First-principles data

Formula  Space group  System  Functional  Result  experimental value
HfSn3O8  P-4m2  -  PBEsol  theoretical density 8.121 g/cm^3; average distance from each atom to its closest neighbor 2.037 Å; unit-cell edge length a 3.561 Å; c 10.69 Å; avg. NN distance at the Sn site (4 neighbors) 2.041 Å  -
InB7P8  Pmm2  -  r²SCAN+D3(BJ)  theoretical density 2.579 g/cm^3; average distance from each atom to its closest neighbor 1.894 Å; unit-cell edge length a 3.295 Å; b-axis lattice constant 14.61 Å; c 5.863 Å; avg. NN distance at the In site (3 neighbors) 2.163 Å  -
Li3NbS2Te2  Cmm2  -  PBEsol  theoretical density 3.486 g/cm^3; average distance from each atom to its closest neighbor 2.422 Å; unit-cell edge length a 8.223 Å; b-axis lattice constant 8.502 Å; c 5.901 Å; avg. NN distance at the Li site (2 neighbors) 2.447 Å  -
Sn3W2S5Se5  P3m1  -  rev-vdW-DF2  theoretical density 6.290 g/cm^3; average distance from each atom to its closest neighbor 2.575 Å; unit-cell edge length a 3.600 Å; c 30.09 Å; avg. NN distance at the W site (6 neighbors) 2.513 Å  -
L11 CuNi  -  -  PBE  theoretical density 8.939 g/cm^3; average distance from each atom to its closest neighbor 2.516 Å; unit-cell edge length a 2.516 Å; c 12.43 Å; avg. NN distance at the Ni site (12 neighbors) 2.523 Å  -
Al3Ru2Rh  P-3m1  -  PBE  theoretical density 7.912 g/cm^3; average distance from each atom to its closest neighbor 2.594 Å; unit-cell edge length a 4.243 Å; c 5.196 Å; avg. NN distance at the Ru site (8 neighbors) 2.597 Å  -
ZnTe  P63mc  -  PBE  theoretical density 5.426 g/cm^3; average distance from each atom to its closest neighbor 2.674 Å; unit-cell edge length a 4.373 Å; c 35.67 Å; avg. NN distance at the Te site (4 neighbors) 2.677 Å  ZnTe (cubic, F-43m): density = 5.51 g/cm³ (298 K)
GaB2AsSb2  P3m1  -  PBE  theoretical density 5.601 g/cm^3; average distance from each atom to its closest neighbor 2.269 Å; unit-cell edge length a 3.810 Å; c 9.667 Å; avg. NN distance at the B site (4 neighbors) 2.275 Å  -
TiMoSi4  Amm2  -  PBEsol  theoretical density 5.127 g/cm^3; average distance from each atom to its closest neighbor 2.489 Å; unit-cell edge length a 3.575 Å; b-axis lattice constant 3.459 Å; c 13.42 Å; avg. NN distance at the Mo site (10 neighbors) 2.654 Å  -
InAg2Mg  Fm-3m  -  r2SCAN  theoretical density 7.875 g/cm^3; average distance from each atom to its closest neighbor 2.897 Å; unit-cell edge length a 6.689 Å; avg. NN distance at the In site (8 neighbors) 2.897 Å  -
Ir4HfSc  F-43m  -  PBEsol  theoretical density 16.81 g/cm^3; average distance from each atom to its closest neighbor 2.733 Å; unit-cell edge length a 7.319 Å; avg. NN distance at the Ir site (6 neighbors) 2.588 Å  -
Ga4PSb3  P-4m2  -  PBEsol  theoretical density 5.341 g/cm^3; average distance from each atom to its closest neighbor 2.554 Å; unit-cell edge length a 4.208 Å; c 11.85 Å; avg. NN distance at the Ga site (4 neighbors) 2.576 Å  -
Al8P3As5  Cm  Cm order with 50% unlike pairs  PBE  theoretical density 3.154 g/cm^3; average distance from each atom to its closest neighbor 2.423 Å; unit-cell edge length a 26.16 Å; b-axis lattice constant 3.994 Å; c 6.912 Å; angle β between the conventional lattice vectors a and c 95.02 degrees  -
Nb3AsP2  Cm  Cm chemical order, 50% hetero-pairs  PBEsol  theoretical density 7.161 g/cm^3; average distance from each atom to its closest neighbor 2.532 Å; unit-cell edge length a 11.88 Å; b-axis lattice constant 3.356 Å; c 10.08 Å; angle β between the conventional lattice vectors a and c 106.4 degrees  -
NbSiC2  P3m1  -  PBEsol  theoretical density 4.950 g/cm^3; average distance from each atom to its closest neighbor 1.952 Å; unit-cell edge length a 3.195 Å; c 5.504 Å; avg. NN distance at the Nb site (4 neighbors) 2.075 Å  -
AlInS3  C2/m  -  PBEsol  theoretical density 3.846 g/cm^3; average distance from each atom to its closest neighbor 2.399 Å; unit-cell edge length a 15.50 Å; b-axis lattice constant 3.740 Å; c 7.278 Å; angle β between the conventional lattice vectors a and c 103.1 degrees  -